When the calcium platinum rhodium oxide Ca2PtRhO6 (C2/m) (at 300 kelvin) is calculated with r2SCAN, the lattice thermal conductivity within one 100 nm grain (a) is 5.7 W/(m K), the lattice thermal conductivity within one 100 nm grain (b) is 24 W/(m K) and the lattice thermal conductivity within one 100 nm grain (c) is 8.6 W/(m K).

When TiBr2 (P-3m1) (at 300 K) is calculated with r2SCAN+U+rVV10, the lattice thermal conductivity within one 100 nm grain (a) is 5.9 W/(m K), the lattice thermal conductivity within one 100 nm grain (b) is 5.9 W/(m K) and the lattice thermal conductivity within one 100 nm grain (c) is 0.71 W/(m K).

We ran r2SCAN+U on Ni2NbBO6 (Pnma) (at 300 K) and found that its lattice thermal conductivity within one 100 nm grain (a) is 5.3 W/(m K), its lattice thermal conductivity within one 100 nm grain (b) is 5.1 W/(m K) and its lattice thermal conductivity within one 100 nm grain (c) is 6.0 W/(m K).

We ran r2SCAN+U on SrMgCr(PO4)2 (P-1) (at 600 K) and found that its lattice thermal conductivity within one 100 nm grain (a) is 1.2 W/(m K), its lattice thermal conductivity within one 100 nm grain (b) is 1.4 W/(m K) and its lattice thermal conductivity within one 100 nm grain (c) is 1.1 W/(m K).

We ran r2SCAN+U on the manganese aluminum chromium oxide MnAlCrO4 (Imma) (at 300 kelvin) and found that its lattice thermal conductivity within one 100 nm grain (a) is 13 W/(m K), its lattice thermal conductivity within one 100 nm grain (b) is 15 W/(m K) and its lattice thermal conductivity within one 100 nm grain (c) is 12 W/(m K).

We ran r2SCAN+U on Mg2MnSbO6 (P1) (at 600 kelvin) and found that its lattice thermal conductivity within one 100 nm grain (a) is 4.3 W/(m K), its lattice thermal conductivity within one 100 nm grain (b) is 4.1 W/(m K) and its lattice thermal conductivity within one 100 nm grain (c) is 4.5 W/(m K).

When wurtzite-stannite Cu2ZnGeS4 (Pmn2_1) (at 300 kelvin) is calculated with r2SCAN, the lattice thermal conductivity within one 100 nm grain (a) is 3.7 W/(m K), the lattice thermal conductivity within one 100 nm grain (b) is 3.0 W/(m K) and the lattice thermal conductivity within one 100 nm grain (c) is 3.7 W/(m K).

We ran r2SCAN on the sodium bismuth plutonium sulfide Na4BiPu3S8 (R-3m) (at 300 kelvin) and found that its lattice thermal conductivity within one 100 nm grain (a) is 1.9 W/(m K), its lattice thermal conductivity within one 100 nm grain (b) is 1.9 W/(m K) and its lattice thermal conductivity within one 100 nm grain (c) is 0.75 W/(m K).

When SrZrTeO6 (P312) (at 600 kelvin) is calculated with r2SCAN, the lattice thermal conductivity within one 100 nm grain (a) is 2.6 W/(m K), the lattice thermal conductivity within one 100 nm grain (b) is 2.6 W/(m K) and the lattice thermal conductivity within one 100 nm grain (c) is 1.5 W/(m K).

When the nickel chromium fluoride NiCrF6 (R-3) (at 600 kelvin) is calculated with r2SCAN+U, the lattice thermal conductivity within one 100 nm grain (a) is 3.0 W/(m K), the lattice thermal conductivity within one 100 nm grain (b) is 3.0 W/(m K) and the lattice thermal conductivity within one 100 nm grain (c) is 3.9 W/(m K).

We ran r2SCAN+rVV10 on the calcium indium antimonide Ca5In2Sb6 (Pbam) (at 300 kelvin) and found that its lattice thermal conductivity within one 100 nm grain (a) is 0.80 W/(m K), its lattice thermal conductivity within one 100 nm grain (b) is 0.87 W/(m K) and its lattice thermal conductivity within one 100 nm grain (c) is 1.5 W/(m K).

We ran r2SCAN+rVV10 on CrV2S6 (P2/c) (at 600 K) and found that its lattice thermal conductivity within one 100 nm grain (a) is 1.3 W/(m K), its lattice thermal conductivity within one 100 nm grain (b) is 2.9 W/(m K) and its lattice thermal conductivity within one 100 nm grain (c) is 1.4 W/(m K).